Computed values

[DFT-r2SCAN] aluminum nitride (P63mc), wurtzite-type, sheared along [2-1-10] on (0001) with the remaining stresses relaxed to zero: linear-elastic shear modulus = 124 GPa
[DFT-r2SCAN] molybdenum disilicide (I4/mmm), C11b, [100](001) shear, all other σ_ij = 0: linear-elastic shear modulus = 213 GPa
[DFT-r2SCAN] GaAs (F-43m), in shear on (110) along [001], other stresses relaxed: linear-elastic shear modulus = 59 GPa
[DFT-r2SCAN] silicon (Fd-3m), under (110)[1-10] shear, all other stress components relaxed: linear-elastic shear modulus = 54 GPa
[DFT-r2SCAN] aluminum (Fm-3m), under (111)[-1-12] shear, all other stress components relaxed: linear-elastic shear modulus = 41 GPa
[DFT-r2SCAN] ruthenium aluminide (Pm-3m), under (001)[100] shear, all other stress components relaxed: linear-elastic shear modulus = 134 GPa
[DFT-r2SCAN] InP (F-43m), in shear on (110) along [1-10], other stresses relaxed: linear-elastic shear modulus = 22.3 GPa
[DFT-r2SCAN] carbon (Fd-3m), under (001)[110] shear, all other stress components relaxed: linear-elastic shear modulus = 591 GPa
[DFT-r2SCAN] TiSi2 (Fddd), C54 structure, axes b < a < c, in shear on (011) along [01-1], other stresses relaxed: linear-elastic shear modulus = 141 GPa
[DFT-r2SCAN] W (Im-3m), in shear on (112) along [11-1], other stresses relaxed: linear-elastic shear modulus = 173 GPa
[DFT-r2SCAN] nickel monosilicide (Pnma), MnP-type cell with c > a > b, [100] shear loading on (010), otherwise stress-free: linear-elastic shear modulus = 140 GPa
[DFT-r2SCAN] lithium niobate (R3c), LiNbO3-type phase, under pure shear stress on (0001) along [1-100]: linear-elastic shear modulus = 59 GPa
[DFT-r2SCAN] zirconium diboride (P6/mmm), AlB2-type phase, under pure shear stress on (10-10) along [-12-10]: linear-elastic shear modulus = 260 GPa
[DFT-r2SCAN] HfO2 (P21/c), baddeleyite structure, axes a < b < c, β = 100°, in shear on (011) along [-100], other stresses relaxed: linear-elastic shear modulus = 112 GPa
[DFT-r2SCAN] ZnO (P63mc), wurtzite structure, in shear on (0001) along [1-100], other stresses relaxed: linear-elastic shear modulus = 39 GPa
[DFT-r2SCAN] tantalum nitride (P-6m2), WC-type phase, under pure shear stress on (10-10) along [0001]: linear-elastic shear modulus = 251 GPa